Calculated properties

formula & system & theory & remark & log10 of the prefactor of the reaction from the adsorbed state in s⁻¹ (250 °C) & log10 of the rate constant of the reaction from the adsorbed state in s⁻¹ (250 °C) \\
\hline
a-SiO2 slab with 4.1 surface OH per nm² & reaction O-[C3H9Si]* + AlMe3 → O-AlMe2* + [C3H9Si]Me (AlMe3 = trimethylaluminium) at a full inhibitor layer of (dimethylamino)trimethylsilane (bound by SiMe3(NMe2) + H* → SiC3H9* + C2H7N; 2.8 per nm²), 1.45 nm² cell, gas at 10 Pa & transition-state theory on r2SCAN+rVV10 & not checked against measurements; one patch of a glass that a learned potential made; the slab has a lower form; with estimated vibrations & 8.3 & -8.1 \\
Ru(0001) (clean surface) & reaction CoCp(CO)2 → Co(C5H5)(CO)* + CO* (CoCp(CO)2 = dicarbonyl(cyclopentadienyl)cobalt) at a full inhibitor layer of butanethiol (bound by BuSH → C4H9S* + ½ H2; 5.7 per nm²), less one molecule per cell,, 1.57 nm² cell, gas at 10 Pa & transition-state theory on r2SCAN+rVV10 & not checked against measurements; from a constrained structure, not a true saddle; the inhibitors move aside, over an unknown barrier; the top may be a constrained point on the way into the layer; with estimated vibrations & 12.1 & -1.4 \\
W(110) (clean surface) & reaction ethanedithiol → C2H5S2* + H* (by S-H scission; ethanedithiol = 1,2-ethanedithiol), 1.13 nm² cell, gas at 10 Pa & transition-state theory on r2SCAN+rVV10 & this method missed its lab check on sticking probabilities; with estimated vibrations & 13.4 & 10.4 \\